DFT results

Within LAK on r2SCAN geometries, a Ga atom (bonded to 4 O; 3.43 Å from the defect) at an O vacancy holding two H (charge +2; as one H on metal and a hydroxyl; the missing O was bonded to 1 In, 2 Ga and 1 Zn; nearest metals Ga at 1.8 Å, Ga at 2.3 Å, In at 2.4 Å, Zn at 2.8 Å and Ga at 3.4 Å) in amorphous InGaZnO_x (In/Ga/Zn molar ratio 2/3/1) (remark: such values missed their lab check; a learned potential made the glass) is found to have a ⁷¹Ga C_Q of -12.7 MHz.